Simulation summary

Calculations on Co on Sn's site in rutile SnO2 (P42/mnm) (charge 0, spin 1/2, about D2h symmetry, nucleus: Sn with 6 O at 2.05 to 2.08 Å, 3.15 Å from the atom with the most spin, mean of 2 alike) with r²SCAN on HSE06 geometries yield a N↑ − N↓ in the atom's Voronoi cell of -0.002 electrons.

With r²SCAN on HSE06 geometries, we obtain for a Zr dopant on a Hf site (Zr$_\text{Hf}$) in ferroelectric orthorhombic hafnia (charge -1, spin 1/2, about C1 symmetry, nucleus: Hf with 7 O at 2.07 to 2.34 Å, 3.27 Å from the atom with the most spin) (remark: the electron may be partly the host's own) a N↑ − N↓ in the atom's Voronoi cell of 0.104 electrons.

With HSE06, we obtain for P on Si's site next to P on Si's site in HfSiO4 (I41/amd) (charge +1, spin 1/2, about C1 symmetry, nucleus: P with 4 O at 1.60 to 1.68 Å, part of the defect and with the most spin) (remark: this charge is never the stable one) a N↑ − N↓ in the atom's Voronoi cell of 0.480 electrons, a spin-up minus spin-down s occupation in the atom's PAW sphere of 0.132 electrons, a l = 1 component of the spin population in the atom's PAW sphere of 0.164 electrons and a d-orbital spin population in the atom's PAW sphere of 0.045 electrons.

With HSE06, we obtain for the S-Al pair (S$_\text{Ge}$–Al$_\text{Ge}$) in diamond-cubic germanium (at the measured lattice, charge 0, spin 1/2, about C3v symmetry, nucleus: Ge with 4 Ge at 2.45 Å, 3.92 Å from the atom with the most spin, mean of 6 alike) (remark: the cell is far too small for this state; sensitive to the k-mesh) a N↑ − N↓ in the atom's Voronoi cell of 0.016 electrons, a spin-up minus spin-down s occupation in the atom's PAW sphere of 0.005 electrons, a l = 1 component of the spin population in the atom's PAW sphere of 0.003 electrons and a d-orbital spin population in the atom's PAW sphere of 0.001 electrons.

With DD-PBE0 on HSE06 geometries, we obtain for the H-Nb pair (H$_\text{i}$–Nb$_\text{Zr}$) in monoclinic zirconium dioxide (P2$_{1}$/c) (charge +1, spin 1/2, about C1 symmetry, nucleus: Zr with 7 O at 2.05 to 2.28 Å, 3.43 Å from the atom with the most spin) a N↑ − N↓ in the atom's Voronoi cell of 0.005 electrons.

Calculations on Mg on Zn's site next to W on In's site in InGaZnO4 (P2/m) (Ga and Zn ordered in rows, charge +1, spin 1, on the In site with 6 O at a mean 2.19 Å, about C1 symmetry, nucleus: W with 6 O at 2.02 to 2.12 Å, part of the defect and with the most spin) with r²SCAN on HSE06 geometries (remark: sensitive to the k-mesh) yield a N↑ − N↓ in the atom's Voronoi cell of 1.489 electrons.

Calculations on Sc on Si's site next to interstitial F in 4H-SiC (P63mc) (4H polytype, charge -1, spin 1/2, on the quasi-cubic site of Si, about C1 symmetry, nucleus: Si with 4 C at 1.87 to 1.89 Å, 4.38 Å from the atom with the most spin) with PBEsol on HSE06 geometries (remark: this charge is never the stable one) yield a N↑ − N↓ in the atom's Voronoi cell of 0.017 electrons.

Calculations on the Se-Pt pair (Se$_\text{Si}$–Pt$_\text{Si}$) in diamond cubic silicon (charge +1, spin 1/2, about C1 symmetry, nucleus: Si with 4 Si at 2.35 to 2.36 Å, 5.97 Å from the atom with the most spin) with PBEsol on HSE06 geometries (remark: sensitive to the k-mesh) yield a N↑ − N↓ in the atom's Voronoi cell of 0.015 electrons.

With r²SCAN on HSE06 geometries, we obtain for Mg on In's site next to P on In's site in zinc-blende InP (F-43m) (charge 0, spin 1/2, about C1 symmetry, nucleus: P with 1 P at 2.27 Å and 3 In at 2.61 to 2.65 Å, 4.05 Å from the atom with the most spin) a N↑ − N↓ in the atom's Voronoi cell of 0.079 electrons.

With r²SCAN on HSE06 geometries, we obtain for the Li-C pair (Li$_\text{i}$–C$_\text{O}$) in quartz (silica) (P3$_{2}$21) (charge 0, spin 1/2, about C1 symmetry, nucleus: C with 3 Si at 1.83 to 1.86 Å, part of the defect and with the most spin) a N↑ − N↓ in the atom's Voronoi cell of 0.816 electrons.

Calculations on a Ta dopant on a Hf site (Ta$_\text{Hf}$) in HfZrO$_{4}$ (HZO) (Pc) (polar orthorhombic phase, Hf and Zr in alternate (001) planes, charge 0, spin 1/2, about C1 symmetry, nucleus: Zr with 7 O at 2.04 to 2.26 Å, 3.92 Å from the atom with the most spin) with DD-PBE0 on HSE06 geometries yield a N↑ − N↓ in the atom's Voronoi cell of 0.010 electrons.

With r²SCAN on HSE06 geometries, we obtain for the Si-Ge pair (Si$_\text{Al}$–Ge$_\text{Al}$) in wurtzite aluminum nitride (P6$_{3}$mc) (charge +1, spin 1/2, about Cs symmetry, nucleus: Si with 4 N at 1.72 to 1.80 Å, part of the defect, 3.22 Å from the atom with the most spin) (remark: this charge is never the stable one) a N↑ − N↓ in the atom's Voronoi cell of 0.023 electrons.

With DD-PBE0 on HSE06 geometries, we obtain for an Os dopant on a Si site (Os$_\text{Si}$) in beta-silicon nitride (P6$_{3}$/m) (charge -1, spin 1/2, about Cs symmetry, nucleus: Os with 5 N at 1.89 to 2.46 Å, part of the defect and with the most spin) a N↑ − N↓ in the atom's Voronoi cell of 0.655 electrons.

With PBEsol on HSE06 geometries, we obtain for the Si-Si pair (Si$_\text{Y}$–Si$_\text{Y}$) in bixbyite yttria (charge +1, spin 1/2, on the Y site with 6 O at a mean 2.28 Å and the Y site with 6 O at a mean 2.28 Å, about C1 symmetry, nucleus: Si with 4 O at 1.66 to 1.69 Å, part of the defect, 3.78 Å from the atom with the most spin) (remark: this charge is never the stable one) a N↑ − N↓ in the atom's Voronoi cell of 0.005 electrons.

Calculations on the N-Li pair (N$_\text{O}$–Li$_\text{Ga}$) in beta-gallium(III) oxide (C2/m) (charge +1, spin 1, on the Ga site with 4 O at a mean 1.84 Å and the O site with 3 Ga at a mean 1.91 Å, about C1 symmetry, nucleus: Ga with 5 O at 1.92 to 2.04 Å and 1 N at 2.20 Å, 2.2 Å from the atom with the most spin) with DD-PBE0 on HSE06 geometries yield a N↑ − N↓ in the atom's Voronoi cell of 0.035 electrons.

Calculations on the Si-Si pair (Si$_\text{Ga}$–Si$_\text{Ga}$) in zinc-blende gallium phosphide (charge +1, spin 1/2, about C2v symmetry, nucleus: Ga with 4 P at 2.35 to 2.39 Å, 3.78 Å from the atom with the most spin, mean of 4 alike) with r²SCAN on HSE06 geometries yield a N↑ − N↓ in the atom's Voronoi cell of 0.003 electrons.